First-principles data

We ran r2SCAN+rVV10 on rhombohedral NaCd2InS4 (space group R32, rhombohedral) and found that its magnetic moment per atom is 0.0 Bohr magnetons per atom.
We ran r²SCAN on orthorhombic WSi (space group Pnma, orthorhombic) and found that its magnetic moment per atom is 0.0 Bohr magnetons per atom.
We ran r²SCAN on triclinic Ba2CuTe3 (space group P-1, triclinic) and found that its magnetic moment per atom is 0.0 Bohr magnetons per atom.
We ran r2SCAN+rVV10 on monoclinic HfZrSnO6 (space group P21/c, monoclinic) and found that its magnetic moment per atom is 0.0 Bohr magnetons per atom.
We ran r2SCAN+rVV10 on body-centered tetragonal ZnO and found that its magnetic moment per atom is 0.0 Bohr magnetons per atom. In the lab, ZnO (P63mc) shows a saturation moment per atom of 0.0045 μB (298 K, defect-induced magnetism, 480 nm thick film, maximum versus thickness; bulk is diamagnetic, SQUID magnetometry).
When BaCaMgTe3 (space group Cmcm) is calculated with r²SCAN, the magnetic moment per atom is 0.0 Bohr magnetons per atom.
We ran r²SCAN on monoclinic Y2IrO5 (space group C2/m, monoclinic) (remark: the magnetic order is undecided) and found that its magnetic moment per atom is 0.1 Bohr magnetons per atom.
We ran r2SCAN+rVV10 on β-KrF2 (space group P42/mnm) and found that its magnetic moment per atom is 0.0 Bohr magnetons per atom.